Simulation summary

r2SCAN+rVV10 predicts that the Au(001)/Nb2C(01−12) (anti-CdI2 type) interface has a work of interfacial separation per unit area of 3.42 J/m2, an effective work of adhesion min(W_sep, 2γ_metal) of 2.79 J/m2, a θc of 0 deg and an interfacial distance of 1.77 Å.